First-principles data

cubic BaMg₃ intermetallic [No. 225], (110) facet, film thickness 16.5 Å / DFT (r2SCAN) / density of states N(E) averaged over approximately EF ± 0.2 eV: 0.709 states/eV per atom
Y7Pd2S2 [Imm2], (010) surface, 7.4 Å film / DFT (r2SCAN) / density of states N(E) averaged over approximately EF ± 0.2 eV: 1.163 states/eV per atom
orthorhombic Y₂Al intermetallic [No. 62], (001) facet, film thickness 18.7 Å / DFT (r2SCAN) / density of states N(E) averaged over approximately EF ± 0.2 eV: 0.919 states/eV per atom
tetragonal NiCu intermetallic [No. 141] / HLE17 / density of states N(E) averaged over approximately EF ± 0.2 eV: 0.684 states/eV per atom / Fermi velocity averaged over the Fermi surface: 2.551 10⁵ m/s
HfTi4N4 [I4/m], (001) surface, 8.4 Å film / rev-vdW-DF2 / density of states N(E) averaged over approximately EF ± 0.2 eV: 0.467 states/eV per atom
tetragonal V₈Ru intermetallic [No. 139], (101) facet, film thickness 11.2 Å / HISS / density of states N(E) averaged over approximately EF ± 0.2 eV: 0.852 states/eV per atom
rhombohedral Zr₆AlO (zirconium aluminum oxide) [No. 148], (112̄0) facet, film thickness 12.5 Å / vdW-DF3-opt1 / density of states N(E) averaged over approximately EF ± 0.2 eV: 1.106 states/eV per atom
monoclinic Sr₂CaZn₉ intermetallic [No. 12], (100) facet, film thickness 9.0 Å / hybrid DFT (HSE06) (remark: doubtful) / density of states N(E) averaged over approximately EF ± 0.2 eV: 0.443 states/eV per atom
cubic VW intermetallic [No. 227], (110) facet, film thickness 8.7 Å / hybrid DFT (HSE06) / density of states N(E) averaged over approximately EF ± 0.2 eV: 0.731 states/eV per atom
tetragonal CaFeIrP₂ (calcium iron iridium phosphide) [No. 119], (100) facet, film thickness 5.8 Å / DFT (r2SCAN) / density of states N(E) averaged over approximately EF ± 0.2 eV: 0.575 states/eV per atom
hexagonal NbCoGe (niobium cobalt germanide) [No. 186] / r²SCAN-L (remark: doubtful: the average over energy may be far from the value at the Fermi level itself, and can even change the other way) / density of states N(E) averaged over approximately EF ± 0.2 eV: 0.262 states/eV per atom
ScPd [Cmcm], (001) surface, 8.9 Å film / MS-PBEl / density of states N(E) averaged over approximately EF ± 0.2 eV: 0.852 states/eV per atom